DFT results

Task: estimate the r2SCAN result for Bi3RuO7 (C2221, no. 20) (remark: has imaginary modes).
Answer: phonon ω_min (imaginary modes negative) -145 cm^-1

Task: estimate the r²SCAN+U result for BaCo2F6 (P-31m) (remark: has imaginary modes).
Answer: phonon ω_min (imaginary modes negative) -16 cm^-1, maximum phonon frequency 459 cm^-1 and highest zone-centre LO frequency 459 cm^-1

Q: What does r²SCAN+U give for MgMoF5 (C2/c, no. 15) (remark: has imaginary modes)?
A: The phonon ω_min (imaginary modes negative) is -68 cm^-1, the maximum phonon frequency is 706 cm^-1 and the highest zone-centre LO frequency is 706 cm^-1.

Task: estimate the r2SCAN result for beta-dipotassium carbonate (C2/c, no. 15) (remark: has imaginary modes).
Answer: phonon ω_min (imaginary modes negative) -34 cm^-1, maximum phonon frequency 1513 cm^-1 and highest zone-centre LO frequency 1513 cm^-1

Q: What does r2SCAN give for Ag2RhF6 (P42/mnm, no. 136) (remark: has imaginary modes)?
A: The phonon ω_min (imaginary modes negative) is -45 cm^-1.

Q: What does r²SCAN+rVV10 give for Sr4N2Te (Cmcm, no. 63) (remark: has imaginary modes)?
A: The phonon ω_min (imaginary modes negative) is -45 cm^-1, the maximum phonon frequency is 444 cm^-1 and the highest zone-centre LO frequency is 444 cm^-1.

Task: estimate the r2SCAN result for SrCaHf2O6 (Imm2, no. 44) (remark: has imaginary modes).
Answer: phonon ω_min (imaginary modes negative) -97 cm^-1, maximum phonon frequency 819 cm^-1 and highest zone-centre LO frequency 817 cm^-1

Q: What does r2SCAN give for BaBiO2(NO3) (Cm, no. 8) (remark: has imaginary modes)?
A: The phonon ω_min (imaginary modes negative) is -27 cm^-1, the maximum phonon frequency is 1478 cm^-1 and the highest zone-centre LO frequency is 1478 cm^-1.

Q: What does r2SCAN give for silica (C2/m, no. 12) (remark: has imaginary modes)?
A: The phonon ω_min (imaginary modes negative) is -32 cm^-1, the maximum phonon frequency is 1262 cm^-1 and the highest zone-centre LO frequency is 1261 cm^-1.

Task: estimate the r²SCAN+U result for Ba3FeTa2O9 (C2/m, no. 12) (remark: has imaginary modes).
Answer: phonon ω_min (imaginary modes negative) -218 cm^-1, maximum phonon frequency 822 cm^-1 and highest zone-centre LO frequency 814 cm^-1

Task: estimate the r2SCAN result for Sr4RhTi3O12 (C2/m, no. 12) (remark: has imaginary modes).
Answer: phonon ω_min (imaginary modes negative) -363 cm^-1

Task: estimate the r2SCAN result for La2AgCuO2S2 (P-4m2, no. 115) (remark: has imaginary modes).
Answer: phonon ω_min (imaginary modes negative) -60 cm^-1, maximum phonon frequency 549 cm^-1 and highest zone-centre LO frequency 549 cm^-1